DFT results

compound	space group	theory	remark	result	expt.
hafnium tritelluride (HfTe3)	P2_1/m, #11	r2SCAN+D4	-	Wulff shape elongation 2.35; flatness of the minimum-surface-energy crystal shape 1.6; area fraction of the dominant facet family in the Wulff shape 43 %; area-weighted mean surface energy from the Wulff construction 0.26 J/m²; formation energy of a 5-nanometer particle -0.652 eV/atom; sphericity Ψ of the equilibrium particle shape 0.78	-
(131) GdNiSi2 surface	Cmcm, #63	DFT (r2SCAN)	on (131), with the saddle 0.42 eV below the gas	kinetic barrier to dissociative adsorption of H2O gas with the r2SCAN meta-GGA 0.00 eV	-
chalcopyrite copper gallium sulfide	-	hybrid DFT (HSE06)	-	calculated direct band gap 2.15 eV; calculated band gap with SOC 2.14 eV; crystal density 4.32 g cm⁻³; ΔE vs. competing phases -103 meV atom⁻¹	band gap = 2.44 eV (chalcopyrite), band gap = 2.5 eV (chalcopyrite, 298 K, direct), density = 4.35 g/cm³ (gallite, calculated from X-ray cell)
YVW2O8	P2/c, #13	r2SCAN+U	-	modulus of rigidity (G) 66 GPa; elastic modulus (E) 175 GPa	-
ZnSbI	Cmcm, #63	rev-vdW-DF2	-	formation energy -0.28 eV/atom	-
copper germanium selenide (Cu2GeSe3)	Cc, #9	DFT (r2SCAN)	-	modulus of rigidity (G) 30 GPa; elastic modulus (E) 77 GPa	-
Mg16Cr7N24S	Pm	hybrid DFT (HSE06)	-	crystal density 3.34 g cm⁻³; ΔE vs. competing phases 116 meV atom⁻¹	-
Ca3Al2O6	I4/mmm	DFT (r2SCAN)	-	effective mass of electrons 0.72 m0	-